B8Ti3Y (space group P6/mmm) by r2SCAN meta-GGA → ρ_calc 4.74 g/cm3, ΔE vs. competing phases 19 meV per atom, cohesive energy 6.60 eV atom⁻¹, DOS(EF) 0.17 per eV per atom
Ba2VMoO6 (space group Fm-3m) by r2SCAN meta-GGA → ρ_calc 6.64 g/cm3, ΔE vs. competing phases 33 meV per atom, cohesive energy 5.98 eV atom⁻¹, DOS(EF) 0.15 per eV per atom
Pb3(AsO4)2 (space group P21/c) by r2SCAN meta-GGA → ρ_calc 7.46 g/cm3, ΔE vs. competing phases -65 meV per atom, cohesive energy 4.29 eV atom⁻¹; vs experiment: density = 7.8 g/cm³
CaIr2P2 (space group P3221) by r2SCAN meta-GGA → ρ_calc 9.06 g/cm3, ΔE vs. competing phases -28 meV per atom, cohesive energy 5.65 eV atom⁻¹
Ti5Cu4B8 (space group Immm) by r2SCAN meta-GGA → ρ_calc 5.83 g/cm3, ΔE vs. competing phases 25 meV per atom, cohesive energy 6.00 eV atom⁻¹, DOS(EF) 0.22 per eV per atom
S3ScSn (space group C2/m) by r2SCAN meta-GGA → ρ_calc 3.54 g/cm3, ΔE vs. competing phases 51 meV per atom, cohesive energy 4.52 eV atom⁻¹
Be3N4Ta2 (space group P-6m2) by r2SCAN meta-GGA → ρ_calc 9.60 g/cm3, ΔE vs. competing phases 29 meV per atom, cohesive energy 6.39 eV atom⁻¹, DOS(EF) 0.01 per eV per atom
Au3In2Pr (space group P-3m1) by DFT (PBEsol) → ρ_calc 12.39 g/cm3, ΔE vs. competing phases 28 meV per atom, DOS(EF) 0.43 per eV per atom
dolomite-type BaTi(BO3)2 (space group R-3) by r2SCAN meta-GGA → ρ_calc 4.18 g/cm3, ΔE vs. competing phases -8 meV per atom, cohesive energy 6.67 eV atom⁻¹
Cu6O5Rb4 (space group P63/m) by r2SCAN+U → ρ_calc 4.50 g/cm3, ΔE vs. competing phases 36 meV per atom
GaPRu2 (space group P21) by DFT-LDA → ρ_calc 9.53 g/cm3, ΔE vs. competing phases 35 meV per atom, DOS(EF) 0.14 per eV per atom
Gd3NiSb3 (space group Imm2) by r2SCAN meta-GGA → ρ_calc 7.87 g/cm3, ΔE vs. competing phases 15 meV per atom, cohesive energy 4.64 eV atom⁻¹, DOS(EF) 0.15 per eV per atom
WGe2 (space group I4/mmm) by r2SCAN meta-GGA → ρ_calc 12.10 g/cm3, ΔE vs. competing phases 127 meV per atom, cohesive energy 5.12 eV atom⁻¹, DOS(EF) 0.19 per eV per atom; vs experiment: density = 12.1 g/cm³ (MoSi2 type, X-ray density, Ge-rich limit of homogeneity range, X-ray powder diffraction)
AuSbSr2 (space group Fm-3m) by r2SCAN+rVV10 → ρ_calc 6.82 g/cm3, ΔE vs. competing phases 16 meV per atom, cohesive energy 3.68 eV atom⁻¹
BiSnTe (space group P-3m1) by r2SCAN meta-GGA → ρ_calc 7.65 g/cm3, ΔE vs. competing phases 78 meV per atom, cohesive energy 2.70 eV atom⁻¹, DOS(EF) 0.11 per eV per atom
diplatinum silicide (space group Fm-3m) by DFT (PBEsol) → ρ_calc 15.18 g/cm3, DOS(EF) 0.68 per eV per atom; vs experiment: Pt2Si (I4/mmm): density = 16.268 g/cm³ (X-ray)